At the r2SCAN+rVV10 with PBEsol's Born charges and ε∞ level, perovskite-structured LaScO3 ((111)-oriented single-domain P21/c film, misfit strain um = +2%, pseudocubic axes ordered a ≤ b ≤ c, 0 K, fixed-strain boundary conditions) (remark: not checked against measurements) shows an effective out-of-plane k value over ±1 MV/cm of 30.9, an out-of-plane ΔP at 1 MV/cm of 2.64 μC/cm² and an energy density ∫E dP on charging to 1 MV/cm along the surface normal of 1.32 J/cm³.
According to DFT (PBEsol), perovskite SrTiO3 with 1 substitutional Ga_Ti and 1 interstitial H in 8 formula units (minimum-energy configuration among those sampled, fully optimized, P1 symmetry, a ≤ b ≤ c in pseudocubic notation, monodomain, clamped-cell response at 0 K) (remark: the same calculation in r2SCAN+rVV10 missed its lab check; functionals disagree on whether it's polar; seems to include a switch that may be irreversible; the cell is polar, so this may be a frozen ferroelectric's response; omits the quantum motion that keeps real SrTiO3 non-polar) has an effective k value along c over ±1 MV/cm of 177, an induced dipole moment per unit volume at 1 MV/cm along +c or −c, whichever is dielectrically stiffer of 10.66 μC/cm², a charged energy density at 1 MV/cm along c, in the less polarisable sense of 4.22 J/cm³, a P(1 MV/cm) − P(0) along c in the softer sense of 20.48 μC/cm² and a stored energy density W at E = 1 MV/cm (E ∥ c, softer sense) of 4.38 J/cm³.
According to DFT-LDA, the anatase polymorph of TiO2 doped substitutionally with 1 La (for Ti) and interstitially with 1 H per 16 formula units (lowest arrangement found, stress-free, space group Pm, the ideal anatase cell's axes a ≤ b, single domain at 0 K and fixed strain) (remark: the same calculation in r2SCAN+rVV10 missed its lab check) has a large-signal permittivity along b over ±1 MV/cm of 46.2, a ΔPb from 0 to 1 MV/cm (E ∥ b) of 4.00 μC/cm² and an ESD at 1 MV/cm along b of 1.99 J/cm³.
At the DFT-LDA level, a rutile TiO2 supercell (8 formula units) with 2 In and 1 Mo substituting for Ti atoms (stress-free orthorhombic cell (Imm2), most stable ordering examined, axes of the rutile prototype with a ≤ b, constant-strain values for one domain at 0 K) (remark: the same calculation in r2SCAN+rVV10 missed its lab check; the cell is polar, so this may be a frozen ferroelectric's response; undoped rutile TiO2 comes out much too soft) shows a large-signal permittivity along b over ±1 MV/cm of 57.9, an induced polarisation along the b axis at 1 MV/cm, in the stiffer sense of 5.03 μC/cm², a stored energy density at 1 MV/cm along the b axis for the stiffer field polarity of 2.44 J/cm³, a field-induced polarization at 1 MV/cm along b in the softer sense of 5.05 μC/cm² and an energy-storage density W at E = 1 MV/cm (E ∥ b, softer polarity) of 2.44 J/cm³.
According to DFT (PBEsol), rutile TiO2 with 4 interstitial H and 1 Ti vacancy in 8 formula units (energetically most favorable arrangement found, no external stress, P1 space group, axes of the rutile parent cell with a ≤ b, single-domain fixed-cell response at 0 K) (remark: the same calculation in r2SCAN+rVV10 missed its lab check; the cell is polar, so this may be a frozen ferroelectric's response; undoped rutile TiO2 comes out much too soft) has a large-signal permittivity along b over ±1 MV/cm of 90.7, an induced polarisation along the b axis at 1 MV/cm, in the stiffer sense of 6.47 μC/cm², a stored energy density at 1 MV/cm along the b axis for the stiffer field polarity of 3.10 J/cm³, a field-induced polarization at 1 MV/cm along b in the softer sense of 9.41 μC/cm² and an energy-storage density W at E = 1 MV/cm (E ∥ b, softer polarity) of 5.13 J/cm³.
At the DFT-LDA level, Sr5Ti4O13 in the Ruddlesden-Popper structure ((001) film at -3% biaxial strain, space group Ccce, the ideal Ruddlesden-Popper cell's axes a ≤ b, single domain at 0 K and fixed strain) (remark: the same calculation in r2SCAN+rVV10 missed its lab check) shows an effective out-of-plane k value over ±1 MV/cm of 78.9, an out-of-plane ΔP at 1 MV/cm of 6.90 μC/cm² and an energy density ∫E dP on charging to 1 MV/cm along the surface normal of 3.38 J/cm³.
According to DFT-LDA, TiO2:Al (rutile, 2 Al_Ti + 1 V_O in 8 f.u.) (one quasirandom arrangement, zero-stress geometry, space group Cm (No. 8), ideal rutile axis convention a ≤ b, one domain, strain clamped, 0 K) (remark: the same calculation in r2SCAN+rVV10 missed its lab check; undoped rutile TiO2 comes out much too soft) has a large-signal permittivity along b over ±1 MV/cm of 44.6, an induced polarisation along the b axis at 1 MV/cm, in the stiffer sense of 3.80 μC/cm², a stored energy density at 1 MV/cm along the b axis for the stiffer field polarity of 1.87 J/cm³, a field-induced polarization at 1 MV/cm along b in the softer sense of 3.92 μC/cm² and an energy-storage density W at E = 1 MV/cm (E ∥ b, softer polarity) of 1.96 J/cm³.
According to r2SCAN+rVV10 with PBEsol's Born charges and ε∞, Zr-doped Sr2TiO4 (Ruddlesden-Popper phase, 2 Ti replaced per 4 formula units) (lowest arrangement found, stress-free, space group P21/c, the ideal Ruddlesden-Popper cell's axes a ≤ b, single domain at 0 K and fixed strain) (remark: this method missed its lab check) has a large-signal permittivity along b over ±1 MV/cm of 39.7, a ΔPb from 0 to 1 MV/cm (E ∥ b) of 3.43 μC/cm² and an ESD at 1 MV/cm along b of 1.71 J/cm³.
At the r2SCAN+rVV10 with PBEsol's Born charges and ε∞ level, Ba-doped rock-salt MgO (1 Ba replacing Mg in 16 formula units) (stress-free, space group Im-3m, pseudocubic axes a ≤ b ≤ c, single domain at 0 K and fixed strain) (remark: not checked against measurements; r2SCAN+rVV10 misses the rise in permittivity seen in real (Be,Mg)O films) shows an effective k value along c over ±1 MV/cm of 21.0, an induced polarisation along the c axis at 1 MV/cm of 1.77 μC/cm² and an energy storage density at 1 MV/cm along c of 0.88 J/cm³.
According to DFT (PBEsol), Si-substituted anatase TiO2 (3 Si on Ti sites per 8 formula units) (one SQS supercell relaxed to zero stress, P2 symmetry, parent anatase axes, a ≤ b, clamped single-domain response at 0 K) (remark: the same calculation in r2SCAN+rVV10 missed its lab check) has a large-signal permittivity along b over ±1 MV/cm of 27.7, a ΔPb from 0 to 1 MV/cm (E ∥ b) of 2.37 μC/cm² and an ESD at 1 MV/cm along b of 1.18 J/cm³.
At the DFT-LDA level, perovskite SrTiO3 with 1 La and 1 Na both substituting for Sr per 8 formula units (lowest arrangement found, stress-free, space group P-4m2, pseudocubic axes a ≤ b ≤ c, single domain at 0 K and fixed strain) (remark: the same calculation in r2SCAN+rVV10 missed its lab check; functionals disagree on whether it's polar; omits the quantum motion that keeps real SrTiO3 non-polar) shows an effective k value along c over ±1 MV/cm of 170, an induced polarisation along the c axis at 1 MV/cm of 14.98 μC/cm² and an energy storage density at 1 MV/cm along c of 5.99 J/cm³.
According to r2SCAN+rVV10 with PBEsol's Born charges and ε∞, a (001)-oriented TiO2/HfO2 superlattice in the rutile structure (2/1 cation-layer stacking, stress-free P21/c structure, ideal rutile axes, a ≤ b, monodomain, clamped-cell response at 0 K) (remark: this method missed its lab check; the rutile cell can't hold a distortion that may lower it; functionals give different space groups; undoped rutile TiO2 comes out much too soft) has a finite-field dielectric constant along the stacking direction between ±1 MV/cm of 90.1, an electric-field-induced polarisation along the stacking direction at 1 MV/cm of 7.89 μC/cm² and an energy-storage density W at E = 1 MV/cm (E ⊥ layers) of 3.94 J/cm³.
According to r2SCAN+rVV10 with PBEsol's Born charges and ε∞, anatase TiO2 with 1 Al for Ti and 1 P for Ti in 16 formula units (lowest arrangement found, stress-free, space group P1, the ideal anatase cell's axes a ≤ b, single domain at 0 K and fixed strain) (remark: this method missed its lab check; the cell is polar, so this may be a frozen ferroelectric's response) has a large-signal permittivity along b over ±1 MV/cm of 43.4, an induced polarisation along the b axis at 1 MV/cm, in the stiffer sense of 3.74 μC/cm², a stored energy density at 1 MV/cm along the b axis for the stiffer field polarity of 1.86 J/cm³, a field-induced polarization at 1 MV/cm along b in the softer sense of 3.78 μC/cm² and an energy-storage density W at E = 1 MV/cm (E ∥ b, softer polarity) of 1.88 J/cm³.
At the DFT (PBEsol) level, the anatase polymorph of TiO2 doped substitutionally with 1 Nd (for Ti) and interstitially with 1 H per 8 formula units (lowest-energy configuration found, relaxed to zero stress, space group P1, parent anatase axes with a ≤ b, single domain at 0 K and constant strain) (remark: the same calculation in r2SCAN+rVV10 missed its lab check; the cell is polar, so this may be a frozen ferroelectric's response) shows a large-signal permittivity along b over ±1 MV/cm of 56.9, an induced polarisation along the b axis at 1 MV/cm, in the stiffer sense of 4.86 μC/cm², a stored energy density at 1 MV/cm along the b axis for the stiffer field polarity of 2.28 J/cm³, a field-induced polarization at 1 MV/cm along b in the softer sense of 5.03 μC/cm² and an energy-storage density W at E = 1 MV/cm (E ∥ b, softer polarity) of 2.38 J/cm³.
At the DFT (PBEsol) level, anatase-phase TiO2 with 1 Ti replaced by W and 2 O replaced by N in a cell of 8 formula units (single-domain Cm phase, lowest-energy configuration sampled, clamped at its stress-free lattice, 0 K, parent anatase axes ordered a ≤ b) (remark: the same calculation in r2SCAN+rVV10 missed its lab check) shows a large-signal permittivity along b over ±1 MV/cm of 62.8, an induced polarisation along the b axis at 1 MV/cm, in the stiffer sense of 5.05 μC/cm², a stored energy density at 1 MV/cm along the b axis for the stiffer field polarity of 2.45 J/cm³, a field-induced polarization at 1 MV/cm along b in the softer sense of 5.90 μC/cm² and an energy-storage density W at E = 1 MV/cm (E ∥ b, softer polarity) of 3.03 J/cm³.
According to DFT (PBEsol), perovskite CaTiO3 with 2 Nb for Ti and 1 Ca vacancy in 8 formula units (lowest arrangement found, stress-free, space group P1, pseudocubic axes a ≤ b ≤ c, single domain at 0 K and fixed strain) (remark: the same calculation in r2SCAN+rVV10 missed its lab check; the cell is polar, so this may be a frozen ferroelectric's response; r2SCAN+rVV10 overestimates undoped CaTiO3's permittivity) has a large-signal permittivity along a over ±1 MV/cm of 130, a P_ind at 1 MV/cm along the less polarizable of +a and −a of 11.33 μC/cm², a Wst (1 MV/cm, E ∥ a, stiffer sense) of 5.24 J/cm³, a P(1 MV/cm) − P(0) along a in the softer sense of 11.53 μC/cm² and an energy storage density (ESD) at 1 MV/cm in the softer of the ±a directions of 5.68 J/cm³.
At the r2SCAN+rVV10 with PBEsol's Born charges and ε∞ level, rutile TiO2 with 2 La for Ti and 1 O vacancy in 8 formula units (lowest arrangement found, (110) film clamped to the lattice of SnO2, space group P1, the ideal rutile cell's axes a ≤ b, single domain at 0 K and fixed strain) (remark: this method missed its lab check; the rutile cell is probably only metastable; the rutile cell is partly reconstructed; functionals disagree on how polar it is; for one orientation of the dopants; undoped rutile TiO2 comes out much too soft) shows an effective out-of-plane k value over ±1 MV/cm of 16.0, a change in out-of-plane polarization from 0 to 1 MV/cm, for the stiffer sign of the field of 1.33 μC/cm² and an ESD (1 MV/cm, field normal to film, stiffer sense) of 0.66 J/cm³.
At the DFT-LDA level, perovskite-structured BaZrO3 (single-domain I4/mcm film, (001) orientation, biaxial strain of -1%, a ≤ b in pseudocubic notation, fixed cell at 0 K) (remark: not checked against measurements) shows an effective out-of-plane k value over ±1 MV/cm of 48.5, an out-of-plane ΔP at 1 MV/cm of 4.21 μC/cm² and an energy density ∫E dP on charging to 1 MV/cm along the surface normal of 2.11 J/cm³.
At the DFT (PBEsol) level, rutile TiO2 codoped with 1 Sc_Ti and 1 F_O per 16 f.u. (stress-free monoclinic cell (Cm), most stable ordering examined, axes of the rutile prototype with a ≤ b, constant-strain values for one domain at 0 K) (remark: the same calculation in r2SCAN+rVV10 missed its lab check; functionals disagree on how polar it is; seems to include a switch that may be irreversible; the cell is polar, so this may be a frozen ferroelectric's response; undoped rutile TiO2 comes out much too soft) shows an effective k value along c over ±1 MV/cm of 352, an induced dipole moment per unit volume at 1 MV/cm along +c or −c, whichever is dielectrically stiffer of 20.53 μC/cm², a charged energy density at 1 MV/cm along c, in the less polarisable sense of 7.67 J/cm³, a P(1 MV/cm) − P(0) along c in the softer sense of 41.54 μC/cm² and a stored energy density W at E = 1 MV/cm (E ∥ c, softer sense) of 8.95 J/cm³.
At the DFT (PBEsol) level, the anatase polymorph of TiO2 with 1 Ba and 2 Ta incorporated substitutionally at Ti sites for every 16 formula units (lowest-energy configuration found, relaxed to zero stress, space group P1, parent anatase axes with a ≤ b, single domain at 0 K and constant strain) (remark: the same calculation in r2SCAN+rVV10 missed its lab check; the cell is polar, so this may be a frozen ferroelectric's response) shows a large-signal permittivity along b over ±1 MV/cm of 49.4, an induced polarisation along the b axis at 1 MV/cm, in the stiffer sense of 4.14 μC/cm², a stored energy density at 1 MV/cm along the b axis for the stiffer field polarity of 2.03 J/cm³, a field-induced polarization at 1 MV/cm along b in the softer sense of 4.43 μC/cm² and an energy-storage density W at E = 1 MV/cm (E ∥ b, softer polarity) of 2.22 J/cm³.
At the DFT-LDA level, anatase-phase TiO2 with 1 Ti replaced by Zn and 2 O replaced by F in a cell of 8 formula units (stress-free P-42m cell, most stable atomic arrangement found, axes from the ideal anatase lattice (a ≤ b), evaluated for a single domain at 0 K with strain clamped) (remark: the same calculation in r2SCAN+rVV10 missed its lab check) shows a large-signal permittivity along b over ±1 MV/cm of 47.0, a ΔPb from 0 to 1 MV/cm (E ∥ b) of 4.07 μC/cm² and an ESD at 1 MV/cm along b of 2.01 J/cm³.
At the r2SCAN+rVV10 with PBEsol's Born charges and ε∞ level, anatase TiO2:Al (4 Al replacing Ti, 2 O vacancies, 16-formula-unit cell) (stress-free P-1 cell, most stable atomic arrangement found, axes from the ideal anatase lattice (a ≤ b), evaluated for a single domain at 0 K with strain clamped) (remark: this method missed its lab check; a lower form of the anatase cell exists) shows a large-signal permittivity along b over ±1 MV/cm of 21.1, a ΔPb from 0 to 1 MV/cm (E ∥ b) of 1.78 μC/cm² and an ESD at 1 MV/cm along b of 0.89 J/cm³.
According to DFT (PBEsol), rutile TiO2 with 1 Al for Ti and 1 F for O in 8 formula units (lowest arrangement found, (110) film at 0% biaxial strain, space group Cm, the ideal rutile cell's axes a ≤ b, single domain at 0 K and fixed strain) (remark: the same calculation in r2SCAN+rVV10 missed its lab check; the field probably drives it into or near another form; the cell is polar, so this may be a frozen ferroelectric's response; undoped rutile TiO2 comes out much too soft) has an effective out-of-plane k value over ±1 MV/cm of 148, a change in out-of-plane polarization from 0 to 1 MV/cm, for the stiffer sign of the field of 6.47 μC/cm² and an ESD (1 MV/cm, field normal to film, stiffer sense) of 3.06 J/cm³.
According to DFT-LDA, perovskite SrHfO3 with 1 Mg and 2 Ta both substituting for Hf per 8 formula units (lowest arrangement found, stress-free, space group P-1, pseudocubic axes a ≤ b ≤ c, single domain at 0 K and fixed strain) (remark: not checked against measurements) has a large-signal permittivity along a over ±1 MV/cm of 31.7, a polarization change ΔP along a under an applied field of 1 MV/cm of 2.72 μC/cm² and an energy storage density at 1 MV/cm along the a axis of 1.36 J/cm³.
At the DFT (PBEsol) level, anatase TiO2 with 2 Sc for Ti and 1 O vacancy in 16 formula units (lowest arrangement found, stress-free, space group Pm, the ideal anatase cell's axes a ≤ b, single domain at 0 K and fixed strain) (remark: the same calculation in r2SCAN+rVV10 missed its lab check) shows a large-signal permittivity along b over ±1 MV/cm of 61.3, an induced polarisation along the b axis at 1 MV/cm, in the stiffer sense of 5.07 μC/cm², a stored energy density at 1 MV/cm along the b axis for the stiffer field polarity of 2.43 J/cm³, a field-induced polarization at 1 MV/cm along b in the softer sense of 5.60 μC/cm² and an energy-storage density W at E = 1 MV/cm (E ∥ b, softer polarity) of 2.67 J/cm³.
At the r2SCAN+rVV10 with PBEsol's Born charges and ε∞ level, rutile TiO2 codoped with 1 Gd_Ti and 1 F_O per 8 f.u. (energetically most favorable arrangement found, no external stress, P1 space group, axes of the rutile parent cell with a ≤ b, single-domain fixed-cell response at 0 K) (remark: this method missed its lab check; the cell is polar, so this may be a frozen ferroelectric's response; undoped rutile TiO2 comes out much too soft) shows an effective k value along c over ±1 MV/cm of 65.4, an induced dipole moment per unit volume at 1 MV/cm along +c or −c, whichever is dielectrically stiffer of 5.50 μC/cm², a charged energy density at 1 MV/cm along c, in the less polarisable sense of 2.70 J/cm³, a P(1 MV/cm) − P(0) along c in the softer sense of 5.91 μC/cm² and a stored energy density W at E = 1 MV/cm (E ∥ c, softer sense) of 2.99 J/cm³.
According to DFT (PBEsol), perovskite-structured SrHfO3 ((111)-oriented single-domain P21/c film, misfit strain um = -2%, pseudocubic axes ordered a ≤ b ≤ c, 0 K, fixed-strain boundary conditions) (remark: not checked against measurements) has an effective out-of-plane k value over ±1 MV/cm of 29.8, an out-of-plane ΔP at 1 MV/cm of 2.55 μC/cm² and an energy density ∫E dP on charging to 1 MV/cm along the surface normal of 1.28 J/cm³.
According to DFT-LDA, perovskite-structured SrCeO3 (Pnma cell relaxed at zero pressure then held fixed, pseudocubic frame with a ≤ b ≤ c, single-domain state at 0 K) (remark: not checked against measurements) has a large-signal permittivity along a over ±1 MV/cm of 31.0, a polarization change ΔP along a under an applied field of 1 MV/cm of 2.66 μC/cm² and an energy storage density at 1 MV/cm along the a axis of 1.33 J/cm³.
According to r2SCAN+rVV10 with PBEsol's Born charges and ε∞, Sr3Ti2O7 in the Ruddlesden-Popper structure ((001) film at +2% biaxial strain, space group Fmm2, the ideal Ruddlesden-Popper cell's axes a ≤ b, single domain at 0 K and fixed strain) (remark: this method missed its lab check; functionals give different space groups; the cell is polar, so this may be a frozen ferroelectric's response) has an effective out-of-plane k value over ±1 MV/cm of 23.6, an out-of-plane ΔP at 1 MV/cm of 2.00 μC/cm² and an energy density ∫E dP on charging to 1 MV/cm along the surface normal of 1.00 J/cm³.
At the DFT (PBEsol) level, perovskite-structured BaTiO3 (single-domain R3m film, (110) orientation, biaxial strain of 0%, a ≤ b in pseudocubic notation, fixed cell at 0 K) (remark: the same calculation in r2SCAN+rVV10 missed its lab check; the cell is polar, so this may be a frozen ferroelectric's response) shows an effective out-of-plane k value over ±1 MV/cm of 44.8, a change in out-of-plane polarization from 0 to 1 MV/cm, for the stiffer sign of the field of 3.45 μC/cm² and an ESD (1 MV/cm, field normal to film, stiffer sense) of 1.66 J/cm³.
At the r2SCAN+rVV10 with PBEsol's Born charges and ε∞ level, perovskite CaTiO3 with 4 La for Ca and 4 Ga for Ti in 8 formula units (one quasi-random cell, stress-free, space group P1, pseudocubic axes a ≤ b ≤ c, single domain at 0 K and fixed strain) (remark: this method missed its lab check; the perovskite cell's tilts and polarity may come from its cation order; the cell is polar, so this may be a frozen ferroelectric's response; r2SCAN+rVV10 overestimates undoped CaTiO3's permittivity) shows a large-signal permittivity along b over ±1 MV/cm of 66.6, an induced polarisation along the b axis at 1 MV/cm, in the stiffer sense of 5.50 μC/cm², a stored energy density at 1 MV/cm along the b axis for the stiffer field polarity of 2.43 J/cm³, a field-induced polarization at 1 MV/cm along b in the softer sense of 6.12 μC/cm² and an energy-storage density W at E = 1 MV/cm (E ∥ b, softer polarity) of 2.69 J/cm³.
At the DFT (PBEsol) level, SrTiO3 (perovskite, 8 f.u. cell, 7 Ba in place of Sr) (one SQS supercell relaxed to zero stress, R3m symmetry, apc ≤ bpc ≤ cpc, monodomain, fixed-strain response at T = 0 K) (remark: the same calculation in r2SCAN+rVV10 missed its lab check; seems to include a switch that may be irreversible; the cell is polar, so this may be a frozen ferroelectric's response; omits the quantum motion that keeps real SrTiO3 non-polar) shows an effective k value along c over ±1 MV/cm of 284, an induced dipole moment per unit volume at 1 MV/cm along +c or −c, whichever is dielectrically stiffer of 4.70 μC/cm², a charged energy density at 1 MV/cm along c, in the less polarisable sense of 2.21 J/cm³, a P(1 MV/cm) − P(0) along c in the softer sense of 45.47 μC/cm² and a stored energy density W at E = 1 MV/cm (E ∥ c, softer sense) of 4.78 J/cm³.